Computed values

[rev-vdW-DF2] AlH2(acac) adsorbed on Al/Cu-terminated η2-CuAl(001) (axes b < c < a), acac: acetylacetonate: zero-point energy change on adsorption = -0.01 eV, net Bader charge on the adsorbate = -1.87 e, work function change on adsorption (one adsorbate per 1.23 nm²) = 0.02 eV, highest harmonic wavenumber of the adsorbate = 3064 cm-1
[HISS] interstitial H near the SiO₂/Si₀.₅Ge₀.₅(001) interface, with the Si₀.₅Ge₀.₅ strained to Si, amorphous SiO₂ layer, 5.4 Å away from interface 1, bonded to 1 oxygen when the charge is +1 and to 1 silicon when it is -1 (remark: one site in one model; shallow levels aren't counted; its depth differs with its charge): stable charge with the Fermi level at the VBM of Si0.5Ge0.5 = 1 e, stable charge with the Fermi level at the CBM of Si0.5Ge0.5 = -1 e